DFT results

We ran PBE on Ag substituting for Zn (4-fold site) in Zn2Mn3O8 (P63mc) (1 in 4) and found that its net spin moment of the cell is 17 μB and its largest spin moment on one atom is 2.772 μB.